Calculated properties

Formula  Symmetry  Case  Functional  Lattice constant a [angstrom]  Cell parameter along the c axis [angstrom]  Calculated density [g cm⁻³]  Mean NN distance [angstrom]  Smallest first-neighbour distance of titanium [angstrom]  Longest Ti bond length in the first coordination shell [angstrom]
hexagonal TiMo3N4  P-6m2  under biaxial strain of -0.75% in the (0001) plane  PBE  2.835  11.38  8.209  2.144  2.151  2.151